- CsCl-type thallous bromide (#221): GLLB-SC hole mass (harmonic mean over directions) 0.485 m_e; vs observed: hole mass 0.7 m_e (cubic, polaron)
- Al3NiRu (#156): PBEsol formation energy -0.51 eV/atom
- RuAsP (#10): HSE06 volume 15.4 Å³/atom
- LaAu4Zn3 (#123): HSE06 (remark: without LO-TO splitting) highest zone-center phonon frequency 191 cm-1